DFT results

| crystal | space group | theory | magnetic moment [μ_B/atom] |
|---|---|---|---|
| Cd3Se2Br2 | P-4m2 | r2SCAN+D4 | 0.00 |